DFT results

| compound | method | calculated bandgap [eV] | experiment |
|---|---|---|---|
| CuAu-type InGaAs<sub>2</sub> | HSE06 | 0.67 | Ga0.5In0.5As (alloy, F-43m): band gap = 0.72 eV (polycrystal, 300 K, direct, n = 5e16 to 2.5e18 cm-3, photoconductivity) |